compound & system & method & remark & ΔG°(25 °C) [kJ/mol] \\
\hline
the aqueous conversion of [Cu(H2PO4)2(H2O)]⁻ (trigonal planar, singlet, ligand bound by 2 phosphoryl O, protonated at phosphoryl O ×4) to [Cu(H2PO4)2]⁻ (linear, singlet, ligand bound by 2 phosphoryl O, protonated at phosphoryl O ×4) & balanced by liquid water; ligand, in any protonation state: phosphate & r2SCAN-D4/SMD//B3LYP-D4 with no outer waters & not checked against measurements & 7.0 \\
the aqueous conversion of [In(C6H18N4)(H2O)2]³⁺ (distorted octahedral, singlet, ligand bound by 4 amine N) to [In(C6H18N4)(H2O)3]³⁺ (capped trigonal prismatic, singlet, ligand bound by 4 amine N) & balanced by liquid water; ligand, in any protonation state: triethylenetetramine & PBE0-D3(BJ)/SMD//B3LYP-D4 with no outer waters & not checked against measurements & 15.1 \\
aqueous conversion of [Ca(C6H5O7)(OH)(H2O)3]²⁻ (distorted capped trigonal prismatic, singlet, ligand bound by 1 alcohol OH and 2 carboxyl O, protonated at coordinated alcohol O) to [Ca(C6H4O7)(H2O)5]²⁻ (capped trigonal prismatic, singlet, ligand bound by 1 alcohol O and 1 carboxyl O) & balanced by liquid water; ligand, in any protonation state: citrate & PBE0-D3(BJ)/SMD//B3LYP-D4 with no outer waters & not checked against measurements & 32.1 \\
the aqueous conversion of [MoO(C2H4NO2)(OH)2(H2O)] (distorted octahedral, doublet, ligand bound by 1 amine N and 1 carboxyl O) to [MoO(C2H5NO2)(OH)3] (trigonal bipyramidal, doublet, ligand bound by 1 carboxyl O, protonated at amine N) & balanced by liquid water; ligand, in any protonation state: glycinate & LC-ωPBE-D3(BJ)/SMD//B3LYP-D4 with no outer waters & not checked against measurements & -0.4 \\
the aqueous conversion of [WO(C2HO4)(C2O4)2(H2O)]⁻ (pentagonal bipyramidal, singlet, ligand bound by 5 carboxyl O, protonated at carboxyl O) to [WO2(C2HO4)(C2H2O4)(C2O4)]⁻ (octahedral, singlet, ligand bound by 4 carboxyl O, protonated at carboxyl O ×3) & balanced by liquid water; ligand, in any protonation state: oxalate & LC-ωPBE-D3(BJ)/SMD//B3LYP-D4 with no outer waters & not checked against measurements & -5.6 \\
aqueous conversion of [CeO(C2H5NO2)(H2O)5]²⁺ (pentagonal bipyramidal, singlet, ligand bound by 1 carboxyl O, protonated at amine N) to [Ce(C2H5NO2)(OH)2(H2O)4]²⁺ (dodecahedral, singlet, ligand bound by 2 carboxyl O, protonated at amine N) & balanced by liquid water; ligand, in any protonation state: glycinate & ωB97M-V/SMD//B3LYP-D4 with no outer waters & not checked against measurements & 6.8 \\
aqueous conversion of [Bi(C2H4NO2)(OH)(H2O)3]⁺ (pentagonal pyramidal, singlet, ligand bound by 1 amine N and 1 carboxyl O) to [Bi(C2H4NO2)(OH)(H2O)2]⁺ (square pyramidal, singlet, ligand bound by 1 amine N and 1 carboxyl O) & balanced by liquid water; ligand, in any protonation state: glycinate & LC-ωPBE-D3(BJ)/SMD//B3LYP-D4 with no outer waters & not checked against measurements & -8.4 \\
aqueous conversion of [Sr(HSO4)(H2O)7]⁺ (square antiprismatic, singlet, ligand bound by 1 sulfuryl O, protonated at sulfuryl O) to [Sr(HSO4)(H2O)6]⁺ (dodecahedral, singlet, ligand bound by 2 sulfuryl O, protonated at sulfuryl O) & balanced by liquid water; ligand, in any protonation state: sulfate & r2SCAN-D4/SMD//B3LYP-D4 with no outer waters & not checked against measurements & 4.1 \\